Computed values

Within r2SCAN meta-GGA, a neutral Sb vacancy defect (next to 1 B) in monoclinic In4BSb5 in Cm (supercell of 30 atoms) (remark: doubtful: the result may have an error that comes from the set-up or the analysis) is found to have a mean radial shift ⟨Δr⟩ of the defect's first neighbours (negative if inward) of 0.577 angstrom.
A neutral Ag vacancy defect (next to 9 Ag and 3 Au) in trigonal Au3Ag7Al in P3 (supercell of 33 atoms) was studied in r2SCAN meta-GGA, where its mean radial shift ⟨Δr⟩ of the defect's first neighbours (negative if inward) equals -0.048 angstrom and its largest displacement magnitude among host-lattice atoms equals 0.069 angstrom.
A neutral Al vacancy defect (site 2 of 5) in monoclinic ordered Ga0.375Al0.625P0.75As0.25 in Pm (supercell of 32 atoms) was studied in r2SCAN meta-GGA, where its mean radial shift ⟨Δr⟩ of the defect's first neighbours (negative if inward) equals -0.032 angstrom and its largest displacement magnitude among host-lattice atoms equals 0.084 angstrom.
Within r2SCAN meta-GGA, a neutral Ba vacancy defect (12-fold site) in orthorhombic Ba5Bi3O in Fmmm (supercell of 36 atoms) is found to have a mean radial shift ⟨Δr⟩ of the defect's first neighbours (negative if inward) of 0.520 angstrom and a largest displacement magnitude among host-lattice atoms of 0.521 angstrom.
A neutral Cl vacancy defect in monoclinic CsRbHOCl in Cm (supercell of 30 atoms) was studied in r2SCAN meta-GGA, where its mean radial shift ⟨Δr⟩ of the defect's first neighbours (negative if inward) equals 0.023 angstrom and its largest displacement magnitude among host-lattice atoms equals 0.089 angstrom.
A neutral Hf vacancy defect in tetragonal ordered Hf0.5Ti0.5N in I41/amd (supercell of 32 atoms) was studied in r2SCAN meta-GGA, where its mean radial shift ⟨Δr⟩ of the defect's first neighbours (negative if inward) equals 0.054 angstrom and its largest displacement magnitude among host-lattice atoms equals 0.126 angstrom.
A neutral Si vacancy defect (4-fold site) in tetragonal NbNiSi2 in P4/nmm (supercell of 32 atoms) was studied in GGA-PBEsol, where its mean radial shift ⟨Δr⟩ of the defect's first neighbours (negative if inward) equals -0.085 angstrom and its largest displacement magnitude among host-lattice atoms equals 0.085 angstrom.
Within r2SCAN meta-GGA, a neutral Al-on-Li antisite in LiMoOsAl in F-43m (32-atom cell) is found to have a mean radial shift ⟨Δr⟩ of the defect's first neighbours (negative if inward) of 0.045 angstrom and a largest displacement magnitude among host-lattice atoms of 0.057 angstrom.
A neutral As vacancy defect (next to 3 Ni) in hexagonal Sr2NiCuAs2 in P-6m2 (supercell of 24 atoms) was studied in r2SCAN meta-GGA, where its mean radial shift ⟨Δr⟩ of the defect's first neighbours (negative if inward) equals 0.314 angstrom and its largest displacement magnitude among host-lattice atoms equals 0.314 angstrom.
Within r2SCAN+D3(BJ), a neutral vanadium antisite on the I site in trigonal NbVI6 in P-31m (supercell of 24 atoms) (remark: doubtful) is found to have a mean radial shift ⟨Δr⟩ of the defect's first neighbours (negative if inward) of -0.267 angstrom and a largest displacement magnitude among host-lattice atoms of 0.797 angstrom.
Within GGA-PBEsol, a neutral U vacancy in UOTe in P4/nmm (24-atom cell) is found to have a mean radial shift ⟨Δr⟩ of the defect's first neighbours (negative if inward) of 0.221 angstrom and a largest displacement magnitude among host-lattice atoms of 0.221 angstrom.
Within r2SCAN meta-GGA, a neutral Co vacancy defect in tetragonal V4Fe3Co in P4/mmm (supercell of 32 atoms) (remark: doubtful) is found to have a mean radial shift ⟨Δr⟩ of the defect's first neighbours (negative if inward) of -0.083 angstrom and a largest displacement magnitude among host-lattice atoms of 0.083 angstrom.
Within r2SCAN+D3(BJ), a neutral Se vacancy defect (site 7 of 7) in trigonal ordered Ga0.5Al0.5Se0.875S0.125 in P3m1 (supercell of 48 atoms) is found to have a mean radial shift ⟨Δr⟩ of the defect's first neighbours (negative if inward) of -0.348 angstrom and a largest displacement magnitude among host-lattice atoms of 0.351 angstrom.
Within r2SCAN meta-GGA, a neutral Cu vacancy defect in tetragonal Ta4CuGa in I422 (supercell of 24 atoms) is found to have a mean radial shift ⟨Δr⟩ of the defect's first neighbours (negative if inward) of -0.021 angstrom and a largest displacement magnitude among host-lattice atoms of 0.027 angstrom.
A neutral Zn vacancy defect (site 1 of 3) in rhombohedral Cd3HgZn3S7 in R3m (supercell of 42 atoms) was studied in r2SCAN meta-GGA, where its mean radial shift ⟨Δr⟩ of the defect's first neighbours (negative if inward) equals 0.071 angstrom and its largest displacement magnitude among host-lattice atoms equals 0.256 angstrom.
Within r2SCAN meta-GGA, a neutral Al antisite on the vanadium site in hexagonal V2AlN in P63/mmc (supercell of 32 atoms) is found to have a mean radial shift ⟨Δr⟩ of the defect's first neighbours (negative if inward) of -0.034 angstrom and a largest displacement magnitude among host-lattice atoms of 0.041 angstrom.